Relaxed structures from a DFT study of these cases:
- (1,3-cyclohexadiene)(p-cymene)ruthenium adsorbed on bare Pt(111)
- the reaction Ru(cymene)(chd) → Ru(chd)* + cymene* (Ru(cymene)(chd) = (1,3-cyclohexadiene)(p-cymene)ruthenium) on bare Pt(111)
- the reaction Ru(cymene)(chd) → C16H21Ru* + H* (by C-H scission; Ru(cymene)(chd) = (1,3-cyclohexadiene)(p-cymene)ruthenium) on bare Pt(111)

They can include metastable forms and reference structures, such as a clean host or a free molecule. Learned potentials proposed many of the starting structures, and made any amorphous part.

A slab (C16H22Pt64Ru), relaxed in r2SCAN+rVV10 with the first 32 atoms held:
103
Lattice="11.1024 0 0 -5.5512 9.615 0 0 0 30" pbc="T T F"
Pt 0 1.602 6
Pt 2.776 1.602 6
Pt 5.551 1.602 6
Pt 8.327 1.602 6
Pt -1.388 4.006 6
Pt 1.388 4.006 6
Pt 4.163 4.006 6
Pt 6.939 4.006 6
Pt -2.776 6.41 6
Pt 0 6.41 6
Pt 2.776 6.41 6
Pt 5.551 6.41 6
Pt -4.163 8.814 6
Pt -1.388 8.814 6
Pt 1.388 8.814 6
Pt 4.163 8.814 6
Pt 1.388 0.801 8.266
Pt 4.163 0.801 8.266
Pt 6.939 0.801 8.266
Pt 9.715 0.801 8.266
Pt 0 3.205 8.266
Pt 2.776 3.205 8.266
Pt 5.551 3.205 8.266
Pt 8.327 3.205 8.266
Pt -1.388 5.609 8.266
Pt 1.388 5.609 8.266
Pt 4.163 5.609 8.266
Pt 6.939 5.609 8.266
Pt -2.776 8.012 8.266
Pt 0 8.012 8.266
Pt 2.776 8.012 8.266
Pt 5.551 8.012 8.266
Pt 0.008 0.004 10.495
Pt 2.78 0.024 10.529
Pt 8.333 0.003 10.507
Pt -1.386 2.414 10.498
Pt 4.168 2.407 10.53
Pt 6.946 2.412 10.501
Pt 0.023 4.795 10.536
Pt 8.32 4.812 10.501
Pt -1.395 7.205 10.497
Pt 1.383 7.21 10.498
Pt 4.169 7.208 10.496
Pt 6.938 7.204 10.498
Pt 0.002 9.613 10.499
Pt 1.411 2.416 10.563
Pt 2.775 4.787 10.565
Pt 5.516 4.785 10.555
Pt 2.779 6.442 12.745
Pt -0.005 1.609 12.753
Pt 5.621 1.58 12.771
Pt 8.342 1.604 12.798
Pt -1.418 4.018 12.796
Pt 6.951 4.008 12.801
Pt -2.78 6.408 12.803
Pt -0.02 6.438 12.795
Pt 5.557 6.396 12.792
Pt -4.163 8.795 12.765
Pt -1.362 8.789 12.782
Pt 1.406 8.816 12.794
Pt 4.174 8.82 12.785
Pt 2.861 1.585 12.882
Pt 1.317 4.059 12.934
Pt 4.166 3.971 12.961
H -4.143 9.33 14.759
H 3.23 6.391 14.874
C 3.285 2.011 15.032
C 3.739 3.447 15.024
H 4.081 1.308 15.25
C 1.328 4.035 15.172
H 4.741 3.588 15.435
H 0.574 4.776 15.432
C 1.943 1.627 15.488
C 0.962 2.648 15.501
C 2.724 4.394 15.532
H -1.938 8.931 15.628
H -0.085 2.425 15.664
C 1.616 0.179 15.768
C 3.081 5.815 15.81
H 10.567 0.381 16.035
C -2.767 8.999 16.34
H 4.025 5.879 16.356
H 2.29 6.319 16.366
H -3.088 7.976 16.543
C -5.218 9.599 16.564
H 5.711 8.531 16.709
Ru 2.382 3.111 17.109
H -2.397 9.444 17.268
H 0.395 0.462 17.547
H 4.556 1.976 18.509
H 4.486 4.491 18.493
H 2.197 5.561 18.554
C 3.611 2.469 18.719
C 3.6 3.899 18.698
H 0.217 4.014 18.655
C 2.316 4.498 18.729
C 1.209 3.593 18.797
H 2.559 0.694 19.276
H 0.495 1.698 19.497
C 2.671 1.718 19.642
C 1.293 2.405 19.735
H 3.131 1.635 20.635
H 1.101 2.748 20.76

A slab (C16H22Pt64Ru), relaxed in r2SCAN+rVV10 with the first 32 atoms held:
103
Lattice="11.1024 0 0 -5.5512 9.615 0 0 0 30" pbc="T T F"
Pt 0 1.602 6
Pt 2.776 1.602 6
Pt 5.551 1.602 6
Pt 8.327 1.602 6
Pt -1.388 4.006 6
Pt 1.388 4.006 6
Pt 4.163 4.006 6
Pt 6.939 4.006 6
Pt -2.776 6.41 6
Pt 0 6.41 6
Pt 2.776 6.41 6
Pt 5.551 6.41 6
Pt -4.163 8.814 6
Pt -1.388 8.814 6
Pt 1.388 8.814 6
Pt 4.163 8.814 6
Pt 1.388 0.801 8.266
Pt 4.163 0.801 8.266
Pt 6.939 0.801 8.266
Pt 9.715 0.801 8.266
Pt 0 3.205 8.266
Pt 2.776 3.205 8.266
Pt 5.551 3.205 8.266
Pt 8.327 3.205 8.266
Pt -1.388 5.609 8.266
Pt 1.388 5.609 8.266
Pt 4.163 5.609 8.266
Pt 6.939 5.609 8.266
Pt -2.776 8.012 8.266
Pt 0 8.012 8.266
Pt 2.776 8.012 8.266
Pt 5.551 8.012 8.266
Pt 1.398 2.401 10.498
Pt 4.19 2.387 10.521
Pt 9.709 2.403 10.494
Pt -0.002 4.81 10.496
Pt 2.782 4.803 10.5
Pt 5.56 4.805 10.507
Pt 8.324 4.796 10.515
Pt -1.387 7.216 10.519
Pt 1.385 7.229 10.536
Pt 4.167 7.206 10.509
Pt 6.943 7.202 10.51
Pt -5.551 9.614 10.501
Pt -2.769 9.603 10.496
Pt 2.765 9.605 10.53
Pt 5.563 0.007 10.57
Pt 6.915 2.388 10.554
Pt 2.785 1.59 12.743
Pt 0.002 1.598 12.78
Pt 8.351 1.613 12.769
Pt -1.381 4.003 12.796
Pt 1.391 4.011 12.775
Pt 4.187 3.998 12.772
Pt 6.943 3.995 12.815
Pt -2.771 6.395 12.802
Pt 0.006 6.389 12.788
Pt 2.787 6.398 12.781
Pt 5.559 6.397 12.806
Pt -4.164 8.793 12.786
Pt -1.386 8.799 12.81
Pt 4.183 8.802 12.783
Pt 1.395 8.818 12.933
Pt 5.546 1.579 13.011
H 2.188 1.951 14.808
H 7.806 1.409 15.032
C 1.468 8.872 14.979
H -0.52 7.882 15.147
H -3.693 9.156 15.054
H 3.73 3.836 15.16
H 2.291 8.168 15.204
C 7.234 0.627 15.542
C 2.908 1.888 15.632
C 0.159 8.552 15.682
Ru 5.08 0.997 15.788
C 3.77 2.993 15.85
H 0.201 1.07 16.052
H 5.774 4.691 16.237
H 5.277 8.999 16.241
C -3.687 9.277 16.156
C 2.88 0.74 16.443
H -4.089 7.187 16.394
H -2.373 7.572 16.441
C 0.461 0.133 16.55
C -3.36 7.917 16.751
C 6.975 0.747 16.914
C 4.666 2.998 16.916
H 1.059 7.114 17.006
C 0.493 8.053 17.08
C 5.575 4.157 17.168
H 7.297 1.669 17.392
C 3.789 0.734 17.537
H 0.383 0.278 17.632
H 6.528 3.835 17.592
H -0.416 7.824 17.639
C 4.652 1.839 17.757
H -3.405 7.928 17.845
C 1.321 9.14 17.791
H 5.12 4.857 17.875
H 2.34 8.789 17.999
H -1.723 9.504 18.212
H 5.329 1.803 18.602
H 0.889 9.399 18.763

A slab (C16H22Pt64Ru), relaxed in r2SCAN+rVV10 with the first 32 atoms held:
103
Lattice="11.1024 0 0 -5.5512 9.615 0 0 0 30" pbc="T T F"
Pt 0 1.602 6
Pt 2.776 1.602 6
Pt 5.551 1.602 6
Pt 8.327 1.602 6
Pt -1.388 4.006 6
Pt 1.388 4.006 6
Pt 4.163 4.006 6
Pt 6.939 4.006 6
Pt -2.776 6.41 6
Pt 0 6.41 6
Pt 2.776 6.41 6
Pt 5.551 6.41 6
Pt -4.163 8.814 6
Pt -1.388 8.814 6
Pt 1.388 8.814 6
Pt 4.163 8.814 6
Pt 1.388 0.801 8.266
Pt 4.163 0.801 8.266
Pt 6.939 0.801 8.266
Pt 9.715 0.801 8.266
Pt 0 3.205 8.266
Pt 2.776 3.205 8.266
Pt 5.551 3.205 8.266
Pt 8.327 3.205 8.266
Pt -1.388 5.609 8.266
Pt 1.388 5.609 8.266
Pt 4.163 5.609 8.266
Pt 6.939 5.609 8.266
Pt -2.776 8.012 8.266
Pt 0 8.012 8.266
Pt 2.776 8.012 8.266
Pt 5.551 8.012 8.266
Pt 2.777 0.002 10.503
Pt 5.555 0 10.508
Pt -1.385 2.401 10.498
Pt 1.385 2.404 10.508
Pt 4.166 2.402 10.514
Pt 6.946 2.401 10.509
Pt -2.773 4.821 10.524
Pt 0.005 4.825 10.541
Pt 2.778 4.809 10.512
Pt 5.554 4.806 10.506
Pt -4.145 7.209 10.519
Pt -1.376 7.205 10.545
Pt 4.158 7.211 10.502
Pt 2.776 9.606 10.505
Pt 5.551 9.607 10.507
Pt 1.369 7.199 10.553
Pt 0.007 1.589 12.803
Pt 2.783 1.605 12.806
Pt 5.558 1.604 12.805
Pt 8.332 1.589 12.8
Pt -1.381 3.957 12.764
Pt 1.407 3.982 12.79
Pt 4.169 4.003 12.8
Pt 6.943 3.997 12.788
Pt 2.792 6.408 12.803
Pt 5.549 6.408 12.772
Pt -4.165 8.826 12.791
Pt -1.391 8.847 12.777
Pt 1.405 8.824 12.791
Pt 4.171 8.809 12.801
Pt -2.761 6.421 12.869
Pt 0.007 6.402 12.968
H -2.38 6.568 14.508
C -0.136 6.365 14.934
H 7.119 3.996 15.091
H -0.767 4.319 15.148
H 6.293 6.284 15.07
H 0.014 8.532 15.303
C -0.427 5.192 15.712
C -0.054 7.54 15.741
H -4.273 8.594 15.722
H 5.254 2.678 15.965
H 4.858 4.393 15.988
C 6.839 6.45 16.001
H 7.679 1.921 16.154
C 6.983 3.948 16.193
Ru -1.957 6.627 16.269
C 5.505 3.633 16.434
C -3.954 7.779 16.365
H 1.446 4.526 16.505
H 8.94 3.079 16.568
C 7.885 2.839 16.71
C 7.321 5.327 16.705
C 0.48 4.879 16.886
H 2.74 0.472 17.094
C -0.1 7.295 17.144
H 5.287 3.57 17.505
H 0.051 4.053 17.461
C -3.215 8.034 17.538
H 7.709 2.636 17.771
C 0.642 6.13 17.758
H -0.184 8.18 17.773
C -3.038 5.58 17.898
H 1.699 6.404 17.869
C -2.905 9.434 17.963
C -2.804 6.91 18.315
H -2.65 4.757 18.483
H -1.98 9.482 18.539
H 1.843 0.212 18.593
H 0.263 5.953 18.769
H -2.204 7.083 19.201

A slab (C16H22Pt64Ru), relaxed in r2SCAN+rVV10 with the first 32 atoms held:
103
Lattice="11.1024 0 0 -5.5512 9.615 0 0 0 30" pbc="T T F"
Pt 0 1.602 6
Pt 2.776 1.602 6
Pt 5.551 1.602 6
Pt 8.327 1.602 6
Pt -1.388 4.006 6
Pt 1.388 4.006 6
Pt 4.163 4.006 6
Pt 6.939 4.006 6
Pt -2.776 6.41 6
Pt 0 6.41 6
Pt 2.776 6.41 6
Pt 5.551 6.41 6
Pt -4.163 8.814 6
Pt -1.388 8.814 6
Pt 1.388 8.814 6
Pt 4.163 8.814 6
Pt 1.388 0.801 8.266
Pt 4.163 0.801 8.266
Pt 6.939 0.801 8.266
Pt 9.715 0.801 8.266
Pt 0 3.205 8.266
Pt 2.776 3.205 8.266
Pt 5.551 3.205 8.266
Pt 8.327 3.205 8.266
Pt -1.388 5.609 8.266
Pt 1.388 5.609 8.266
Pt 4.163 5.609 8.266
Pt 6.939 5.609 8.266
Pt -2.776 8.012 8.266
Pt 0 8.012 8.266
Pt 2.776 8.012 8.266
Pt 5.551 8.012 8.266
Pt 0.002 0.003 10.501
Pt 2.774 0 10.497
Pt 5.559 0.011 10.508
Pt 8.339 0.032 10.54
Pt 1.384 2.402 10.495
Pt 4.19 2.396 10.524
Pt -0.019 4.763 10.514
Pt 2.773 4.798 10.494
Pt 5.577 4.798 10.528
Pt 8.339 4.784 10.523
Pt -4.155 7.204 10.521
Pt -1.385 7.196 10.502
Pt 1.401 7.202 10.473
Pt 4.175 7.202 10.502
Pt 6.95 2.398 10.574
Pt 9.666 2.387 10.622
Pt 0.04 6.386 12.741
Pt 1.406 8.729 12.713
Pt -1.39 8.799 12.749
Pt 0.059 1.598 12.79
Pt 2.784 1.594 12.777
Pt 1.406 3.995 12.806
Pt 4.154 4.032 12.768
Pt -2.783 6.404 12.794
Pt 2.8 6.387 12.803
Pt 5.544 6.419 12.828
Pt -4.149 8.81 12.798
Pt 4.203 8.787 12.78
Pt 5.551 1.628 12.863
Pt -1.35 4.026 12.915
Pt 6.944 4.037 12.864
Pt 8.396 1.599 13.091
C 7.393 0.893 14.909
H -0.904 6.98 14.916
C 6.004 1.361 14.973
Ru 8.21 4.951 15.012
H 1.97 9.423 14.95
H 5.252 0.585 15.133
H 9.907 0.114 15.214
H 0.081 2.329 15.177
C 8.485 1.683 15.386
H -3.292 7.711 15.414
H 3.602 2.326 15.484
C 5.734 2.611 15.584
H 4.105 4.014 15.572
C -1.508 6.463 15.659
C 9.693 0.923 15.927
C 4.333 3.004 15.928
H -0.196 4.797 15.92
C 8.159 2.946 16.044
C -2.833 6.891 15.959
C -0.148 1.76 16.087
C 6.8 3.369 16.121
H 0.705 1.11 16.295
C -1.106 5.261 16.291
H -0.236 2.469 16.915
H 8.79 3.152 16.895
H 6.494 4.039 16.909
C 7.568 6.065 16.858
H 6.497 6.235 16.94
H 4.208 3.005 17.017
H 2.914 9.216 17.165
C 9.316 0.276 17.267
H 4.611 9.316 17.649
C -1.391 5.128 17.771
H 9.063 1.035 18.013
H -1.151 4.126 18.135
C -2.853 5.485 18.073
H -0.707 5.8 18.303
H 7.706 4.602 18.42
H -2.922 6.209 18.894

A slab (C16H22Pt64Ru), relaxed in r2SCAN+rVV10 with the first 32 atoms held:
103
Lattice="11.1024 0 0 -5.5512 9.615 0 0 0 30" pbc="T T F"
Pt 0 1.602 6
Pt 2.776 1.602 6
Pt 5.551 1.602 6
Pt 8.327 1.602 6
Pt -1.388 4.006 6
Pt 1.388 4.006 6
Pt 4.163 4.006 6
Pt 6.939 4.006 6
Pt -2.776 6.41 6
Pt 0 6.41 6
Pt 2.776 6.41 6
Pt 5.551 6.41 6
Pt -4.163 8.814 6
Pt -1.388 8.814 6
Pt 1.388 8.814 6
Pt 4.163 8.814 6
Pt 1.388 0.801 8.266
Pt 4.163 0.801 8.266
Pt 6.939 0.801 8.266
Pt 9.715 0.801 8.266
Pt 0 3.205 8.266
Pt 2.776 3.205 8.266
Pt 5.551 3.205 8.266
Pt 8.327 3.205 8.266
Pt -1.388 5.609 8.266
Pt 1.388 5.609 8.266
Pt 4.163 5.609 8.266
Pt 6.939 5.609 8.266
Pt -2.776 8.012 8.266
Pt 0 8.012 8.266
Pt 2.776 8.012 8.266
Pt 5.551 8.012 8.266
Pt 0.008 0.032 10.477
Pt 2.786 0.031 10.478
Pt 5.552 0.033 10.528
Pt 8.304 0.046 10.539
Pt 1.407 2.438 10.487
Pt -2.764 4.812 10.518
Pt 0.024 4.825 10.49
Pt 2.799 4.83 10.508
Pt -1.417 7.199 10.531
Pt 4.192 7.219 10.528
Pt 6.942 7.2 10.549
Pt 1.388 7.28 10.529
Pt 4.213 2.425 10.554
Pt 6.94 2.407 10.554
Pt 9.68 2.398 10.561
Pt 5.569 4.835 10.573
Pt 7.027 3.903 12.749
Pt -1.412 8.811 12.74
Pt -4.126 8.884 12.725
Pt 4.17 8.883 12.705
Pt 0.103 1.667 12.781
Pt 2.786 1.668 12.793
Pt 4.186 4.049 12.842
Pt -1.287 4.058 12.773
Pt 1.44 4.061 12.811
Pt 0.028 6.44 12.795
Pt 2.736 6.458 12.784
Pt -2.74 6.404 12.923
Pt 5.456 6.552 12.949
Pt 1.348 8.866 12.908
Pt 5.489 1.602 12.98
Pt 8.493 1.645 13.055
H -3.11 6.067 14.553
C 6.89 0.011 14.883
Ru 6.575 5.057 14.902
C 5.547 6.817 14.933
H -4.392 8.651 14.938
C 8.229 0.609 14.959
C 5.748 0.963 15.044
H -1.038 4.241 15.118
H -1.303 9.01 15.125
H 3.496 9.519 15.097
H -0.519 1.761 15.333
C 8.471 1.949 15.389
H 1.23 8.691 15.442
H 3.634 1 15.55
H 3.871 5.43 15.519
C 4.497 0.336 15.634
C 6.054 2.25 15.633
C 6.179 7.989 15.644
C 7.336 2.724 15.819
C 4.839 5.858 15.759
C -1.263 2.248 15.981
H 5.207 2.804 16.025
C -0.911 3.725 16.08
H 5.394 8.597 16.107
H 0.135 3.84 16.373
H -2.911 7.615 16.352
H 7.521 3.579 16.465
H 4.672 0.109 16.694
C -3.934 7.443 16.693
H -1.527 4.243 16.82
C 5.652 5.397 16.838
C 6.96 5.959 16.886
H 9.692 0.536 17.342
C 9.915 1.604 17.374
H 5.348 4.557 17.454
H 7.676 5.477 17.55
H -4.046 7.97 17.65
H -0.186 1.733 17.791
H 9.201 2.076 18.055

A slab (C16H22Pt64Ru), relaxed in r2SCAN+rVV10 with the first 32 atoms held:
103
Lattice="11.1024 0 0 -5.5512 9.615 0 0 0 30" pbc="T T F"
Pt 0 1.603 6
Pt 2.776 1.603 6
Pt 5.551 1.603 6
Pt 8.327 1.603 6
Pt -1.388 4.006 6
Pt 1.388 4.006 6
Pt 4.163 4.006 6
Pt 6.939 4.006 6
Pt -2.776 6.41 6
Pt 0 6.41 6
Pt 2.776 6.41 6
Pt 5.551 6.41 6
Pt -4.163 8.814 6
Pt -1.388 8.814 6
Pt 1.388 8.814 6
Pt 4.163 8.814 6
Pt 1.388 0.801 8.266
Pt 4.163 0.801 8.266
Pt 6.939 0.801 8.266
Pt 9.715 0.801 8.266
Pt 0 3.205 8.266
Pt 2.776 3.205 8.266
Pt 5.551 3.205 8.266
Pt 8.327 3.205 8.266
Pt -1.388 5.609 8.266
Pt 1.388 5.609 8.266
Pt 4.163 5.609 8.266
Pt 6.939 5.609 8.266
Pt -2.776 8.012 8.266
Pt 0 8.012 8.266
Pt 2.776 8.012 8.266
Pt 5.551 8.012 8.266
Pt 0.011 0.029 10.54
Pt 2.774 0.024 10.545
Pt -1.368 2.382 10.548
Pt 6.94 2.398 10.512
Pt 0.025 4.79 10.524
Pt 8.305 4.788 10.493
Pt -1.407 7.194 10.48
Pt 1.387 7.222 10.501
Pt 4.18 7.209 10.487
Pt 6.927 7.19 10.484
Pt 0.004 9.609 10.518
Pt 2.783 9.61 10.519
Pt 1.407 2.41 10.567
Pt 4.143 2.383 10.571
Pt 2.766 4.783 10.558
Pt 5.499 4.762 10.567
Pt 2.821 6.476 12.74
Pt 5.594 1.562 12.804
Pt 8.441 1.615 12.81
Pt -1.429 4.038 12.763
Pt 6.941 3.984 12.83
Pt -2.793 6.375 12.804
Pt -0.029 6.442 12.776
Pt 5.556 6.373 12.81
Pt -4.172 8.71 12.755
Pt -1.357 8.723 12.772
Pt 4.2 8.802 12.795
Pt 0.088 1.623 12.926
Pt 1.373 4.144 12.909
Pt 1.412 8.793 12.861
Pt 2.851 1.444 12.973
Pt 4.165 3.967 12.975
Ru 7.072 1.005 14.814
C 0.761 2.091 14.885
C 3.38 3.545 14.923
C 0.859 3.558 14.927
C 3.272 2.078 15.009
C 2.096 4.265 15.005
H -1.772 8.79 15.04
C 2.036 1.369 15.075
H -0.033 4.091 15.246
H 2.975 6.2 15.334
H -4.352 9.037 15.283
H 4.168 1.569 15.351
H -0.061 1.709 15.486
H 4.171 3.967 15.546
H 1.205 6.175 15.479
H 9.655 0.335 15.664
C 2.118 5.609 15.674
C 1.926 0.047 15.827
H 2.385 8.204 15.948
H 8.903 2.754 15.984
C -2.328 8.885 15.984
C 8.702 0.577 16.12
C 8.273 1.926 16.292
H -2.54 7.873 16.335
C 2.146 9.204 16.288
C 6.903 2.097 16.649
H 6.507 3.108 16.612
H -1.679 9.37 16.717
H 2.217 5.456 16.756
H 0.257 8.7 17.118
C 1.372 0.323 17.237
H 0.377 0.768 17.233
C 1.123 9.308 17.392
C 6.259 1.158 17.647
H 5.171 1.265 17.591
H 2.043 0.995 17.781
H -4.237 9 17.792
H 1.531 8.855 18.305
H 6.536 1.466 18.663

A slab (C16H22Pt64Ru), relaxed in r2SCAN+rVV10 with the first 32 atoms held:
103
Lattice="11.1024 0 0 -5.5512 9.615 0 0 0 30" pbc="T T F"
Pt 0 1.602 6
Pt 2.776 1.602 6
Pt 5.551 1.602 6
Pt 8.327 1.602 6
Pt -1.388 4.006 6
Pt 1.388 4.006 6
Pt 4.163 4.006 6
Pt 6.939 4.006 6
Pt -2.776 6.41 6
Pt 0 6.41 6
Pt 2.776 6.41 6
Pt 5.551 6.41 6
Pt -4.163 8.814 6
Pt -1.388 8.814 6
Pt 1.388 8.814 6
Pt 4.163 8.814 6
Pt 1.388 0.801 8.266
Pt 4.163 0.801 8.266
Pt 6.939 0.801 8.266
Pt 9.715 0.801 8.266
Pt 0 3.205 8.266
Pt 2.776 3.205 8.266
Pt 5.551 3.205 8.266
Pt 8.327 3.205 8.266
Pt -1.388 5.609 8.266
Pt 1.388 5.609 8.266
Pt 4.163 5.609 8.266
Pt 6.939 5.609 8.266
Pt -2.776 8.012 8.266
Pt 0 8.012 8.266
Pt 2.776 8.012 8.266
Pt 5.551 8.012 8.266
Pt 0.012 0.028 10.539
Pt 2.775 0.025 10.546
Pt -1.367 2.382 10.548
Pt 6.941 2.398 10.51
Pt 0.026 4.79 10.524
Pt 8.306 4.788 10.493
Pt -1.407 7.194 10.48
Pt 1.387 7.222 10.501
Pt 4.18 7.207 10.487
Pt 6.928 7.19 10.484
Pt 0.005 9.609 10.516
Pt 2.784 9.609 10.518
Pt 1.406 2.41 10.566
Pt 4.142 2.384 10.57
Pt 2.765 4.783 10.559
Pt 5.499 4.761 10.567
Pt 2.82 6.476 12.74
Pt 5.59 1.563 12.797
Pt 8.441 1.612 12.806
Pt -1.429 4.036 12.762
Pt 6.941 3.982 12.83
Pt -2.793 6.374 12.803
Pt -0.028 6.442 12.776
Pt 5.556 6.371 12.809
Pt -4.172 8.709 12.755
Pt -1.357 8.722 12.77
Pt 4.201 8.801 12.794
Pt 0.089 1.621 12.926
Pt 1.37 4.143 12.912
Pt 1.413 8.795 12.862
Pt 2.852 1.443 12.974
Pt 4.163 3.968 12.974
Ru 7.06 1.029 14.813
C 0.764 2.085 14.886
C 0.856 3.552 14.926
C 3.377 3.551 14.922
C 3.275 2.084 15.007
C 2.09 4.265 15.004
C 2.042 1.367 15.073
H -1.735 8.811 15.051
H -0.038 4.082 15.247
H 4.174 1.579 15.348
H 2.957 6.207 15.331
H -4.318 9.021 15.269
H -0.055 1.699 15.488
H 4.168 3.976 15.544
H 1.188 6.169 15.481
H 9.64 0.326 15.636
C 2.105 5.61 15.673
C 1.944 0.043 15.821
H 8.926 2.758 15.955
H 2.342 8.222 15.956
C -2.3 8.902 15.991
C 8.696 0.584 16.102
C 8.288 1.94 16.273
H -2.498 7.889 16.345
C 2.126 9.229 16.292
C 6.924 2.132 16.643
H 6.541 3.148 16.599
H -1.663 9.4 16.726
H 2.209 5.457 16.755
C 1.369 0.306 17.226
H 0.359 0.713 17.212
H 0.263 8.739 17.193
C 1.134 9.357 17.423
H 5.186 1.321 17.59
C 6.273 1.212 17.654
H 2.012 1.004 17.771
H -4.209 8.984 17.786
H 1.574 8.929 18.333
H 6.545 1.535 18.667

A slab (C16H22Pt64Ru), relaxed in r2SCAN+rVV10 with the first 32 atoms held:
103
Lattice="11.1024 0 0 -5.5512 9.615 0 0 0 30" pbc="T T F"
Pt 0 1.603 6
Pt 2.776 1.603 6
Pt 5.551 1.603 6
Pt 8.327 1.603 6
Pt -1.388 4.006 6
Pt 1.388 4.006 6
Pt 4.163 4.006 6
Pt 6.939 4.006 6
Pt -2.776 6.41 6
Pt 0 6.41 6
Pt 2.776 6.41 6
Pt 5.551 6.41 6
Pt -4.163 8.814 6
Pt -1.388 8.814 6
Pt 1.388 8.814 6
Pt 4.163 8.814 6
Pt 1.388 0.801 8.266
Pt 4.163 0.801 8.266
Pt 6.939 0.801 8.266
Pt 9.715 0.801 8.266
Pt 0 3.205 8.266
Pt 2.776 3.205 8.266
Pt 5.551 3.205 8.266
Pt 8.327 3.205 8.266
Pt -1.388 5.609 8.266
Pt 1.388 5.609 8.266
Pt 4.163 5.609 8.266
Pt 6.939 5.609 8.266
Pt -2.776 8.012 8.266
Pt 0 8.012 8.266
Pt 2.776 8.012 8.266
Pt 5.551 8.012 8.266
Pt 1.382 2.398 10.489
Pt 4.185 2.386 10.515
Pt 9.684 2.38 10.52
Pt -2.781 4.823 10.53
Pt -0.004 4.818 10.522
Pt 2.772 4.791 10.499
Pt 5.545 4.789 10.49
Pt -4.14 7.184 10.543
Pt -1.39 7.203 10.542
Pt 1.359 7.198 10.547
Pt 4.151 7.206 10.488
Pt -2.772 9.608 10.507
Pt 0.004 9.608 10.521
Pt 5.542 9.602 10.485
Pt 8.309 0.018 10.571
Pt 6.959 2.374 10.588
Pt -1.394 3.954 12.725
Pt -4.201 8.818 12.748
Pt 0.003 1.584 12.769
Pt 2.752 1.601 12.79
Pt 1.387 3.97 12.788
Pt 4.149 3.979 12.797
Pt 6.893 4.021 12.759
Pt 2.774 6.363 12.774
Pt 5.536 6.377 12.777
Pt -1.418 8.809 12.8
Pt 1.414 8.758 12.824
Pt 4.173 8.755 12.77
Pt 5.495 1.547 12.877
Pt -2.75 6.425 12.976
Pt -0.032 6.359 12.962
Pt 8.275 1.581 13.094
H -4.147 8.426 14.702
H 5.533 2.317 14.989
C -0.649 6.152 14.977
C -2.105 6.521 15.026
Ru 0.043 8.994 15
H 9.424 0.336 15.141
C 8.469 2.27 15.147
H -0.498 5.074 15.112
H 2.354 6.556 15.131
C 8.469 0.854 15.19
H 9.441 2.761 15.157
H 7.175 3.981 15.317
H -2.732 5.688 15.356
H 6.283 6.288 15.604
C 7.367 3.031 15.833
C 0.315 6.938 15.774
C -2.45 7.756 15.754
C -3.866 8.247 15.778
C 7.405 0.133 15.894
C 6.05 2.267 15.968
C 1.684 6.35 15.979
H 2.132 0.73 16.101
H 1.619 5.26 16.056
H 5.244 7.56 16.222
H 0.438 0.292 16.292
C 6.262 7.166 16.255
C 6.257 0.834 16.386
H 2.249 8.915 16.47
C -4.092 9.573 16.485
C -1.513 8.356 16.59
H 5.385 2.779 16.668
C -0.183 7.861 16.731
H 7.754 3.284 16.832
H 2.154 6.736 16.886
H 6.487 6.86 17.282
H -1.835 9.151 17.25
H 5.918 0.602 17.393
H 0.412 8.13 17.598
H -3.968 9.493 17.569
